Computed values

[DFT-r2SCAN] Hf4NbC4 in I4/m, (310) surface: surface energy = 2.02 J/m²
[DFT-r2SCAN] LiYMo2O8 in P-1, (10-1) surface: surface energy = 0.49 J/m²
[DFT-r2SCAN] Tb₂Ni₂Zn in Immm, (011) face, nonmagnetic calculation: surface energy = 1.29 J/m²
[DFT-r2SCAN] UIr2Ge2 in P4/nmm, (112) surface: surface energy = 1.35 J/m²
[DFT-r2SCAN] tetragonal barium metatitanate in P4mm, (100) face: surface energy = 1.18 J/m²
[DFT-r2SCAN] LuCuS₂ in P3m1, (112̄0) face: surface energy = 0.81 J/m²
[DFT-r2SCAN] MgGa₂GeN₄ in Pmn2₁, (100) face: surface energy = 1.94 J/m²
[DFT-r2SCAN] antifluorite Mg2Sn in Fm-3m, (331) surface: surface energy = 0.65 J/m²
[DFT-r2SCAN] GdPd in Cmcm, (111) face: surface energy = 1.04 J/m²
[DFT-r2SCAN] Er₂Ir₃Sn₅ in Cmc2₁, (010) face: surface energy = 1.04 J/m²
[DFT-r2SCAN] BeHgSi2Sb4 in I-4, (101) surface (remark: may be polar): surface energy = 0.63 J/m²
[DFT-r2SCAN] Ca₂NiRh₄B₄ in Fmmm, (111) face, nonmagnetic calculation: surface energy = 2.00 J/m²